Simulation summary

At the DFT-HSE06 level, Nb3V3C4 (Amm2) shows a polycrystalline P-wave velocity of 8.087 km/s, a transverse elastic wave velocity in the polycrystal of 4.525 km/s and a Debye temperature from elastic constants of 681.7 K. According to DFT-PBEsol, GaAlSTe2 (Cc) has a volume of 28.2 Å³ per atom. According to vdW-DF-cx, a neutral Ge-on-Fe antisite (site 2 of 2) in Fe6AlGe (P-6m2) (24-atom cell) has a D(E) averaged from about 0.4 eV below to about 0.4 eV above EF of 0.856 states/eV per atom, a near-EF spin polarization of -33.37 %, a total magnetization of the cell of 35.36 μ_B and a largest local spin magnetic moment μ_spin of 2.196 μ_B. At the DFT-HSE06 level, a Se-for-As substitution in Cs2GeAs2 (Ibam) (1 in 12) shows a ΔE_sub of -0.38 eV. According to HISS+SOC, a film, in (010) orientation, of Ba2PtAuAl4 (about 8 Å thick (on the ordered crystal's own axes), with Ga for the outermost Al) has a calculated bandgap of 0.00 eV. At the TM level, the (101) W3RuIr2 surface (P4/mmm) (8.0 Å film) (remark: doubtful: it includes the strain energy of another functional's geometry) shows a specific surface energy of 3.83 J/m2. According to WC, a neutral C interstitial in WPt12 (Im-3) (26-atom cell, W-rich) (remark: doubtful: it includes the strain energy of another functional's geometry) has a defect formation enthalpy ΔHf of 1.58 eV. At the DFT-HSE06 level, an Au-for-Nb substitution in monoclinic wolframite ScNbO4 (1 in 4) shows a lattice parameter along the a axis of 4.782 Å, a b-axis lattice constant of 5.652 Å, a c lattice constant of 5.127 Å, a mean distance between the dopant and its 6 nearest neighbours of 1.987 Å and a relative change in volume per atom of -0.135 %.